Simulation summary

* AlGaInN3 in Cc, monoclinic, Zn_In, 1 in 6: HSE06 (remark: doubtful: a missing or small moment may come from starting with too little spin, or none) computed maximum bandgap in the neighbourhood of the Fermi energy 2.902 eV, computed electronic gap between occupied and empty levels 0.000 eV
* FrHgLiSe2 in I-4m2, tetragonal, Bi_Se, 1 in 10: HSE12s computed maximum bandgap in the neighbourhood of the Fermi energy 1.095 eV, computed electronic gap between occupied and empty levels 1.095 eV, total spin moment per cell 1 Bohr magnetons, largest atomic spin magnetic moment 0.399 Bohr magnetons
* CdCl6Cs2Sr in Fm-3m, cubic: GW (G₀W₀@PBE) computed maximum bandgap in the neighbourhood of the Fermi energy 6.639 eV, computed electronic gap between occupied and empty levels 6.639 eV
* Cl2KTl in R-3m, rhombohedral, Cu_i^×, 28-atom cell: HSE06 computed maximum bandgap in the neighbourhood of the Fermi energy 4.063 eV, computed electronic gap between occupied and empty levels 0.000 eV